DFT results

r2SCAN+rVV10 predicts that Mo(C6H6)2 adsorbed on the hydroxylated anatase TiO2 (001) surface (4.7 terminal OH nm⁻²) (intact molecule, surface coverage 0.78 nm^-2) (remark: the gap nearly closes, so it's sensitive to the cell and method; the real surface's reconstruction is left out) has a nonlocal dispersion term of the adsorption energy of -0.50 eV.

hybrid DFT (HSE06) gives F on C's site next to interstitial F in 4H-SiC (P63mc) (4H polytype, charge +1, spin 1/2, on the quasi-cubic site of C, about C1 symmetry, nucleus: F with 2 Si at 1.76 to 1.80 Å, part of the defect, 2.95 Å from the atom with the most spin) (remark: probably depends on the cell's size; in a test radical the isotropic part was over 25% off the all-electron value) an isotropic ¹⁹F hyperfine coupling a of 895 MHz and an axial ¹⁹F hyperfine coupling b (A∥ = a + 2b) of -8.37 MHz.

HSE06 ΔSCF on r2SCAN+rVV10 geometries predicts that a surface Cl atom (bonded to Ge; level with the surface's top heavy atom; one of 8 alike) of Cl-covered Ge(100)-p(2×1) with all dimers doubly occupied (one Cl per dimer Ge) has a core-level Cl 2p3/2 binding energy (from the vacuum level, calibrated to one measured line) of 204.37 eV.

PBE0-D3(BJ) predicts that gaseous GaH2(NiPr2) has a Ga-H distance (centre to ligand) of 1.546 Å, a Ga-N distance (centre to ligand) of 1.814 Å, an intrinsic atomic orbital charge on the central Ga of 0.53 e and a Bader charge on the central Ga of 1.28 e.

DD-r2SCAN gives a cobalt substitutional in Si (most stable geometry for each charge state) a relaxation volume (charge 0) of -5.1 Å³, a slope of the formation energy with tensile biaxial strain in the (001) plane (charge 0, minimum over orientations) of -7 meV/%, a slope of the formation energy with tensile biaxial strain in the (001) plane (charge 0, maximum over orientations) of 134 meV/%, a slope of the formation energy with tensile strain under uniaxial stress along [110] (charge 0, minimum over orientations) of -3 meV/% and a slope of the formation energy with tensile strain under uniaxial stress along [110] (charge 0, maximum over orientations) of 63 meV/%.

optB88-vdW//rev-vdW-DF2 predicts that the reaction RhCp(CO)2* + H* → Rh(CO)2* + CpH* on Rh(111) precovered with 12.7 H per nm² (1.57 nm² cell) (remark: the same calculation in rev-vdW-DF2 missed its lab check on clean surfaces' barriers; the barrier may be too high, as the path starts above the reactants' lowest state; no saddle was found on the path) has an energy of the proposed path's top above the separately adsorbed reactants of 2.27 eV.

PBEsol + Boltzmann transport with a constant mean free path gives LaAg3Al2 (P6/mmm) (structure optimized with r2SCAN) (remark: the same calculation in r2SCAN missed its lab check) an apparent carrier density from the size of the mean Hall coefficient at 295 K of 2.96 ×10²² cm⁻³ and a Hall mobility at 295 K per nm of mean free path of 1.47 cm²/(V s).

r2SCAN-D4//ωB97X-D3(BJ) gives gas-phase ligand exchange between TaF5 and Si2H6 to form TaHF4 and SiH3SiH2F (remark: not checked against measurements) an activation enthalpy at 298 K (from separated reactants, singlet path) of 67.0 kJ/mol.

HSE06 (relaxed in HSE06) + transition-state theory with r2SCAN prefactors gives interstitial H in loosely packed, low-density amorphous InGaZnO4 (5.53 g/cm³) (N = 168 atoms, sample 6) (remark: a learned potential made the glass; the activation energy is too high, to judge by measurements) a log10 of the defect's diffusivity in cm²/s (charge +1, at 100 °C) of -19.9, a log10 of the defect's diffusivity in cm²/s (charge +1, at 200 °C) of -16.3, a log10 of the defect's diffusivity in cm²/s (charge +1, at 300 °C) of -14.0 and a log10 of the defect's diffusivity in cm²/s (charge +1, at 400 °C) of -12.4.

r2SCAN+rVV10 predicts that the 180° domain wall on the (21-30) plane in wurtzite Ga0.630Sc0.370N (IDB* wall with one kink per 2.5 unit cells, moving by kink propagation, one random alloy configuration with 216 sites) has a mean bond length of Ga (inside a domain) of 1.965 Å, a mean bond length of Sc (inside a domain) of 2.076 Å, a mean bond length of Ga (at the wall) of 1.967 Å and a mean bond length of Sc (at the wall) of 2.074 Å.

transition-state theory on optB88-vdW//r2SCAN+rVV10 gives tetrakis(tert-butoxo)hafnium adsorbed on a full inhibitor layer of bis(dimethylamino)dimethylsilane (bound by SiMe2(NMe2)2 + H* → SiC4H12N* + C2H7N; 1.7 per nm²) on OH-terminated amorphous HfO2 (6.7 OH nm⁻²) (1.19 nm² supercell) (remark: not checked against measurements; crowded by its periodic images; one patch of a glass that a learned potential made; with estimated vibrations) a Arrhenius activation energy of molecular desorption (250 °C) of 1.45 eV, a log10 of the rate constant of molecular desorption in s⁻¹ (150 °C) of 3.6, a log10 of the rate constant of molecular desorption in s⁻¹ (250 °C) of 6.9 and a log10 of the rate constant of molecular desorption in s⁻¹ (350 °C) of 9.1.

ωB97M-V//ωB97X-D3(BJ) predicts that the gas-phase dissociative ionization e⁻ + PdCp(allyl) → Pd(allyl) + Cp⁺ + 2 e⁻ (remark: not checked against measurements) has a thermochemical threshold energy at 0 K of 11.36 eV.

transition-state theory on r2SCAN+rVV10 predicts that the reaction Si (adatom) + Al (top layer) → Si (top layer) + Al (adatom) (an adatom's exchange into the top layer) on clean AlN (11-20) facet (1.07 nm² surface cell) (remark: not checked against measurements; its electronic state is in doubt) has a log10 of the rate constant of crossing the barrier in s⁻¹ (1100 °C) of 7.5, a log10 of the rate constant of crossing the barrier in s⁻¹ (1350 °C) of 8.4 and a log10 of the rate constant of crossing the barrier in s⁻¹ (1600 °C) of 9.1.

r2SCAN ΔSCF on HSE06 geometries gives an In atom (bonded to 5 O at 2.05 to 2.17 Å; 2.2 Å from the defect's centre; 1.1 Å into the amorphous In3GaZn2O8 from the interface) at an O vacancy (charge +2; 0.1 Å into the amorphous In3GaZn2O8 from the interface) in a stack of a-Al2O3 on a-In3GaZn2O8 (remark: atoms' shifts narrowly missed their lab check; one small model of the interface; includes a wider rearrangement of the stack; atoms move off their sites) a core-level In 3d binding-energy shift (relative to the same atom without the defect) of 0.04 eV.

RPBE-D3//r2SCAN+rVV10 gives AlI3-adsorbed α-cristobalite SiO2 (101) surface, 4.9 single silanol groups/nm² (intact molecule, surface coverage 0.61 nm^-2) (remark: the same calculation in r2SCAN+rVV10 missed its lab check; counts from the monomer, though the vapour can be largely dimers) an adsorption energy (negative if bound) of -1.37 eV.

DFT (LDA) gives antipolar orthorhombic (Pbca) HfO2 doped with 6.25 cat.% Sm, charge-compensated by oxygen vacancies on 1.56% of the O sites (no applied stress, one SQS realization with cell contents Hf30Sm2O63) (remark: not checked against measurements) a shortest edge of the pseudocubic cell of 4.988 Å, a middle edge of the pseudocubic cell of 5.032 Å and a longest edge of the pseudocubic cell of 5.196 Å.

DFT (r2SCAN) predicts that Si substituting for Al at the coincidence interface of Al-terminated θ-CuAl2(001) with O-terminated α-quartz SiO2(0001) (substituting for Al 1.5 Å from the interface plane, one solute atom per 1.08 nm², matched at 3:5 surface cells, rotated by 15°, SiO2 strained by 3.5% and -0.4%) (remark: not checked against measurements; an idealized interface, with no sites tried inside the SiO2; the partner has distorted) has a segregation energy from a substitutional site in bulk CuAl2 (negative if bound) of -0.44 eV.

r2SCAN on HSE06 geometries predicts that chromium at the gallium position in GaN (charge +1, spin 1, about C3v symmetry, nucleus: Ga with 4 N at 1.93 to 2.00 Å, 3.18 Å from the atom with the most spin, mean of 3 alike) (remark: the isotropic part lacks core polarization; in a test radical the isotropic part was over 25% off the all-electron value) has an isotropic ⁶⁹Ga hyperfine coupling a of 33.6 MHz and an axial ⁶⁹Ga hyperfine coupling b (A∥ = a + 2b) of 1.95 MHz.

r2SCAN+rVV10 predicts that Al,Ta-codoped polar orthorhombic HfO2 (Pca2₁) with 6.25% Al and 6.25% Ta on the cation sites (single-domain (001) epitaxial film at 0% in-plane biaxial strain, single Hf28Al2Ta2O64 SQS, 1 ∥ long axis, 3 ∥ polarization defined relative to the fluorite phase) (remark: not checked against measurements) has an elastic constant C44 of 93 GPa, an elastic constant C55 of 84 GPa and an elastic constant C66 of 127 GPa.

RPBE//rev-vdW-DF2 predicts that *Si2Cl6 → *SiCl2SiCl3 + *Cl on TaSi2(10-12) (Si-terminated) (remark: not checked against measurements) has a reaction energy (each species adsorbed separately) of -0.65 eV.

r2SCAN-D4//ωB97X-D3(BJ) predicts that the gas-phase ion-pair formation e⁻ + Cu(nacnac)(NH3) → Cu(NH3)⁺ + nacnac⁻ + e⁻ (nacnac: N,N'-dimethyl-2,4-pentanediiminato) (remark: not checked against measurements) has a thermochemical threshold energy at 0 K of 8.17 eV.

DFT (r2SCAN) gives an O atom (bonded to 2 In, 1 Ga and 1 Zn; to 1 In, 1 Ga and 2 Zn without the defect; 2.23 Å from the defect) at an O vacancy (charge 0; the missing O was bonded to 2 In and 1 Ga; nearest metals Ga at 1.6 Å, In at 1.7 Å, In at 2.2 Å, Zn at 2.7 Å and Ga at 2.7 Å) in amorphous multicomponent oxide with In, Ga and Zn cations in a mole ratio of 1:3:2 (remark: such values missed their lab check; a learned potential made the glass) a quadrupole coupling C_Q of ¹⁷O of 3.66 MHz and a field-gradient asymmetry η of 0.24.

HSE06 on r2SCAN+rVV10 geometries predicts that Gd-doped 180° (110) domain wall (Gd on the Hf site) in the polar orthorhombic Pca2_1 phase of Hf0.5Zr0.5O2 (with the tetragonal pattern reversed and the polar layers in register, cations ordered in planes that alternate along c, charge -1, defect at (0.5, 0.5, 0) of the non-polar parent's cell, one defect per 74 Å² of wall, wall moving with oxygen crossing the cation plane) (remark: not checked against measurements; depends on the cell's width; uncorrected for its images' field, which can attract the wall) has a barrier for the wall to step through the defect (easier direction) of 0.215 eV, a barrier for the wall to step through the defect (harder direction) of 0.443 eV, a highest overall climb for the wall to pass the defect (easier direction) of 0.433 eV and a highest overall climb for the wall to pass the defect (harder direction) of 0.480 eV.

r2SCAN with semicore states predicts that an O atom (bonded to 3 Ga at 1.85 to 2.16 Å) in amorphous Ga2O3 (defect-free, melt-quenched sample 1) (remark: such values missed their lab check; a learned potential made the glass) has a quadrupole coupling C_Q of ¹⁷O of -4.77 MHz.